Crystal, Space group, Functional, Volume [Å³/atom]
monoclinic SnPtS₄, "P2/m, No. 10", LDA, 19.4
Pb3S2Se, C2/c, r2SCAN+rVV10, 27.1